DFT results

Within PBE, Se<sub>3</sub>W (P4/nmm, tetragonal) is found to have a crystal density of 4.587 g/cm3, a mean nearest-neighbour distance of 2.360 Å, an a of 6.707 Å and a Se-site bond distance averaged over the first neighbor shell of 2.417 Å. B2 MoW (Pm-3m, cubic) was studied in PBEsol, where its crystal density equals 15.01 g/cm3, its mean nearest-neighbour distance equals 2.719 Å, its a equals 3.140 Å and its d<sub>min</sub>(W–any atom) equals 2.719 Å. Within PBE, O<sub>6</sub>Sr<sub>2</sub>TiZr (P4/mmm, tetragonal) is found to have a crystal density of 5.077 g/cm3, a mean nearest-neighbour distance of 2.154 Å, an a of 4.075 Å, a unit-cell parameter c of 8.081 Å and a mean Zr-site bond distance (CN = 6) of 2.064 Å. Within PBE, C<sub>2</sub>HfTi (Cmmm, orthorhombic) is found to have a crystal density of 8.548 g/cm3, a mean nearest-neighbour distance of 2.185 Å, an a of 3.242 Å, a b lattice parameter of 4.999 Å, a unit-cell parameter c of 6.002 Å and a mean C-site bond distance (CN = 12) of 2.692 Å.